Calculations on Nb5TiC6 (C2/m, No. 12) with r2SCAN yield a heat of formation of -0.71 eV per atom.

With r2SCAN0, we obtain for ScSr11Ba24O36 (Pmm2, No. 25) a heat of formation of -2.80 eV per atom.